Task: estimate the PBEsol result for the (0001) facet of 4H-germanium (13.4 Å film with H-terminated surfaces).
Answer: surface energy γ relative to the bulk crystal and gas-phase H$_2$ 0.194 J m-2